First-principles data

crystal  system  theory  remark  result
dissociation step *CH2OH → *CH2 + *OH on the (10-15) facet of Ru  -  optB88-vdW//rev-vdW-DF2  the same calculation in rev-vdW-DF2 missed its lab check  intrinsic activation energy of the surface step, from the adsorbed reactant 0.51 eV
MoCl* → Mo* + Cl* on Mo(321)  -  rev-vdW-DF2  this method missed its lab check  intrinsic activation energy of the surface step, from the adsorbed reactant 0.25 eV
ring-opening reaction of cyclo[C(C)CCHCHCH]* to adsorbed CCHCHCHCC over Ir(211)  -  rev-vdW-DF2  this method missed its lab check  intrinsic activation energy of the surface step, from the adsorbed reactant 1.22 eV
the reaction RhH* → Rh* + H* on Rh(111)  -  optB88-vdW//rev-vdW-DF2  the same calculation in rev-vdW-DF2 missed its lab check  intrinsic activation energy of the surface step, from the adsorbed reactant 0.26 eV
reaction H2* → 2 H* on Si-terminated tetragonal MoSi2(112) precovered with 14.5 O per nm²  supercell area of 1.24 nm²  RPBE//rev-vdW-DF2  the surface itself rearranges; the layer has a lower arrangement that the search missed; may include a further rebuilding of the surface  intrinsic activation energy of the surface step, from the adsorbed reactant 1.38 eV; reverse activation barrier from the separately adsorbed products 2.34 eV
cyclo[C(CH2CH3)(SiH2)CHCHCHCH]* -> cyclo[C(CH2CH3)(SiH)CHCHCHCH]* + H* on Si-terminated NiSi2(111)  -  RPBE//rev-vdW-DF2  -  intrinsic activation energy of the surface step, from the adsorbed reactant 0.35 eV
the reaction SiC* → C* + Si* on Si-terminated CoSi2(111)  -  RPBE//rev-vdW-DF2  -  intrinsic activation energy of the surface step, from the adsorbed reactant 1.00 eV
the reaction NH2* → NH* + H* on Ni/Si-terminated NiSi(010) (axes b < a < c)  -  optB88-vdW//rev-vdW-DF2  the same calculation in rev-vdW-DF2 missed its lab check  intrinsic activation energy of the surface step, from the adsorbed reactant 1.09 eV
dissociation step *Al(CH3)2Cl → *Al(CH3)Cl + *CH3 on the (111) facet of Cu  -  rev-vdW-DF2  this method missed its lab check  intrinsic activation energy of the surface step, from the adsorbed reactant 0.48 eV; saddle-point energy with respect to the gaseous reactant -0.54 eV
dissociation step *CH2OH → *CH2 + *OH on the (110) facet of NiAl terminated by both Al and Ni  -  optB88-vdW//rev-vdW-DF2  the same calculation in rev-vdW-DF2 missed its lab check  intrinsic activation energy of the surface step, from the adsorbed reactant 0.48 eV
bond cleavage in MoO(OH)Br2* yielding MoO2Br2* and H* on the Mo/N-terminated (001) facet of β-phase Mo2N  -  optB88-vdW//rev-vdW-DF2  the same calculation in rev-vdW-DF2 missed its lab check  intrinsic activation energy of the surface step, from the adsorbed reactant 0.95 eV
dissociation of adsorbed SiH3F into adsorbed SiH2F and adsorbed H on the Si-terminated (021) surface of C49-TiSi2 (indexed with a < c < b)  -  optB88-vdW//rev-vdW-DF2  the same calculation in rev-vdW-DF2 missed its lab check  intrinsic activation energy of the surface step, from the adsorbed reactant 0.21 eV; saddle-point energy with respect to the gaseous reactant -0.15 eV